Within r²SCAN+rVV10, interstitial C at the coincidence interface of Pnma NiSi(010) with two sheets of graphene (most stable site, one solute atom per 1.13 nm², matched at 4:21 surface cells, rotated by 12.6°, graphene strained by 2.4% and 1%) (remark: an idealized interface, with no sites tried inside the graphene) is found to have a distance from the C solute to the nearest Si atom of 1.82 Å, a distance from the C solute to the nearest Ni atom of 1.95 Å, a Bader charge of solute C of -2.00 e, a Hirshfeld spin moment of the C solute of 0.00 μ_B and a site volume of the C solute from Voronoi tessellation of 11.2 Å^3.

interstitial C at the (114)[1-10] symmetric tilt grain boundary in C11b WSi2 (most stable site, one solute atom per 0.82 nm²) was studied in r2SCAN meta-GGA, where its distance from the C solute to the nearest Si atom equals 1.86 Å, its distance from the C solute to the nearest W atom equals 2.21 Å, its Bader charge of solute C equals -2.44 e and its site volume of the C solute from Voronoi tessellation equals 9.6 Å^3.